r²SCAN predicts that S substituting for Ir at the Σ3 (111)[1-10] symmetric tilt grain boundary in CsCl-type IrAl (one solute atom per 0.62 nm²) (remark: not checked against measurements; the solute relaxes over 1 Å off that site) has a segregation energy from a substitutional site in bulk IrAl (negative if bound) (most stable site) of -2.57 eV.